First-principles data

Formula & Symmetry & Theory & Remark & K/G & P-wave velocity V_P [km s⁻¹] & Transverse elastic wave velocity v_t [km s⁻¹] & Mean sound velocity v_m [km s⁻¹] & Debye temp. [K] & Amorphous limit of the lattice thermal conductivity [W/mK] & measured \\
\hline
V6GaSi & Amm2 & DFT (r2SCAN) & metallic, and in good metals electrons carry most of the heat & 1.88 & 6.84 & 3.81 & 4.25 & 535 & 1.4 & - \\
MnSnSb2O8 & Cmmm & r2SCAN+U & - & 2.10 & 6.91 & 3.73 & 4.16 & 543 & 1.5 & - \\
HfNbSb & Pnma & DFT (r2SCAN) & metallic, and in good metals electrons carry most of the heat & 2.20 & 4.75 & 2.53 & 2.82 & 307 & 0.73 & - \\
Y3Mg3CuAuZn & P-6 & DFT (r2SCAN) & metallic, and in good metals electrons carry most of the heat & 2.26 & 4.35 & 2.29 & 2.56 & 271 & 0.63 & - \\
Ba6Rh2Ag & P-31m & DFT (r2SCAN) & metallic, and in good metals electrons carry most of the heat & 2.30 & 2.40 & 1.26 & 1.41 & 118 & 0.22 & - \\
MgZr2In5 & Pbam & DFT (r2SCAN) & metallic, and in good metals electrons carry most of the heat & 2.04 & 4.26 & 2.32 & 2.59 & 276 & 0.63 & - \\
Sc4Ir2PdZn & R-3m & DFT (r2SCAN) & metallic, and in good metals electrons carry most of the heat & 2.79 & 4.80 & 2.36 & 2.65 & 306 & 0.79 & - \\
HfNb2 & Fd-3m & DFT (r2SCAN) & metallic, and in good metals electrons carry most of the heat & 5.75 & 4.27 & 1.60 & 1.82 & 200 & 0.57 & - \\
La3GaSi3 & Imm2 & DFT (r2SCAN) & metallic, and in good metals electrons carry most of the heat & 1.52 & 5.04 & 2.98 & 3.30 & 338 & 0.72 & - \\
Ag2AlBO4 & I-4 & DFT (r2SCAN) & - & 3.42 & 6.03 & 2.77 & 3.12 & 419 & 1.3 & - \\
C7H7NO6Zn & C2/c & r2SCAN+rVV10 & - & 1.99 & 5.14 & 2.82 & 3.15 & 449 & 1.4 & - \\
Ba3Ga2GeSi & Imm2 & DFT (r2SCAN) & metallic, and in good metals electrons carry most of the heat & 1.53 & 3.73 & 2.20 & 2.44 & 232 & 0.46 & - \\
Sc7Sn3N2 & I4/mmm & DFT (r2SCAN) & metallic, and in good metals electrons carry most of the heat & 1.74 & 5.85 & 3.34 & 3.71 & 412 & 0.97 & - \\
La2N2Te & C2/c & DFT (r2SCAN) & - & 1.68 & 4.45 & 2.57 & 2.85 & 302 & 0.68 & - \\
BaF2 & P-62m & DFT (r2SCAN) & - & 2.49 & 4.38 & 2.24 & 2.51 & 287 & 0.72 & BaF2 (cubic, Fm-3m): Debye temperature 283 K; BaF2 (fluorite, Fm-3m): longitudinal speed of sound 4.35 km/s (polycrystal), transverse speed of sound 2.284 km/s (298 K, Hill average, pulse superposition) \\
Cu2CdSnSe2S2 & Fmm2 & DFT (r2SCAN) & - & 2.79 & 4.29 & 2.11 & 2.37 & 249 & 0.59 & - \\